Q: What does r²SCAN with half a core hole give for an O atom (of a hydroxyl; neighbours Zn at 2.05 Å (which has 5 O), In at 2.22 Å (6 O), In at 2.25 Å (6 O); H at 0.967 Å; 0.97 Å from the defect) at interstitial H (charge +1; as a hydroxyl; nearest metals Zn at 2.6 Å, In at 2.7 Å, In at 2.8 Å, Ga at 3.2 Å and Ga at 3.2 Å) in low-density amorphous InGaZnO4 (5.53 g/cm³) (remark: such values missed their lab check; a learned potential made the glass; includes a lasting rearrangement of the glass)?
A: The oxygen K-edge absorption threshold shift ΔE relative to the same atom in the absence of the defect is 2.17 eV and the centre-of-gravity shift of the O K-edge absorption spectrum with respect to the same atom in the defect-free cell is 1.24 eV.

Task: estimate the LAK with a full core hole on r²SCAN geometries result for an O atom (of a hydroxyl; neighbours Ga at 2.10 Å (which has 6 O), In at 2.13 Å (6 O), In at 2.33 Å (5 O); H at 0.980 Å; 0.98 Å from the defect) at interstitial H (charge +1; as a hydroxyl; nearest metals Ga at 2.3 Å, In at 2.4 Å, Ga at 2.5 Å, In at 2.7 Å and Ga at 2.8 Å) in amorphous InGaO_x (In/Ga = 1/5) (remark: such values missed their lab check; a learned potential made the glass).
Answer: oxygen K-edge absorption threshold shift ΔE relative to the same atom in the absence of the defect 2.34 eV and centre-of-gravity shift of the O K-edge absorption spectrum with respect to the same atom in the defect-free cell 0.92 eV

Task: estimate the r²SCAN with a full core hole result for an O atom (neighbours Ga at 1.84 Å (which has 4 O), Ga at 1.88 Å (3 O), Zn at 1.94 Å (4 O); 2.94 Å from the defect) at an O vacancy (charge 0; the missing O was bonded to 3 Ga; nearest metals Ga at 1.4 Å, Ga at 1.9 Å, Ga at 2.7 Å, Zn at 3.2 Å and Ga at 3.5 Å) in amorphous Ga-Zn oxide (Ga:Zn = 2:1) (remark: such values missed their lab check; a learned potential made the glass).
Answer: oxygen K-edge absorption threshold shift ΔE relative to the same atom in the absence of the defect -0.43 eV and centre-of-gravity shift of the O K-edge absorption spectrum with respect to the same atom in the defect-free cell 0.05 eV

Q: What does r²SCAN with half a core hole give for an O atom (neighbours Ga at 1.85 Å (which has 4 O), Ga at 1.92 Å (4 O), Ga at 1.99 Å (4 O); 2.22 Å from the defect) at an O vacancy (charge +2; the missing O was bonded to 4 Ga; nearest metals Ga at 1.9 Å, Ga at 2.1 Å, Ga at 2.2 Å, Ga at 2.4 Å and Ga at 3.6 Å) in amorphous Ga-Zn oxide (Ga:Zn = 5:1) (remark: such values missed their lab check; a learned potential made the glass)?
A: The oxygen K-edge absorption threshold shift ΔE relative to the same atom in the absence of the defect is 0.18 eV and the centre-of-gravity shift of the O K-edge absorption spectrum with respect to the same atom in the defect-free cell is -0.52 eV.